Computed values

Crystal; Space group; Case; Theory; Remark; net spin magnetisation per cell [μ_B]; Largest single-site spin moment (m_max) [μ_B]
Sn₄S₅Se₃; R3m; Ga_Sn (next to 4 S and 2 Se), 12.5% Ga doping; PBEsol+D3(BJ); doubtful: the moment doesn't fit the electron count, so bands are partly filled on this k-mesh; 0.779; 0.181
Na₂CdSiO₄; C222₁; Ga_Si, 1 of 4 replaced; PBEsol; -; 1; 0.129